DFT results

a-Si₃N₄ with 4.3 NH₂/nm² and 4.3 NH/nm², reaction [C2H3O2]* + HfCp2Cl2 → Cl* + [C2H3O2]Hf(C5H5)2Cl (HfCp2Cl2 = dichlorobis(cyclopentadienyl)hafnium) at a full inhibitor layer of acetic acid (bound by AcOH + NH2* → C2H3O2* + NH3; 4.3 per nm²), in-plane cell area 1.16 nm², pressure of the gas 10 Pa
functional: transition-state theory on rev-vdW-DF2//r2SCAN+rVV10
remark: not checked against measurements; from a constrained structure, not a true saddle; its edge-sharing tetrahedra may be unusually reactive; one patch of a glass that a learned potential made; the slab has a lower form; with estimated vibrations
Arrhenius activation energy of the reaction from the adsorbed state (250 °C): 2.40 eV
log10 of the rate constant of the reaction from the adsorbed state in s⁻¹ (250 °C): -11.8
log10 of the reaction probability per collision (250 °C): -23.0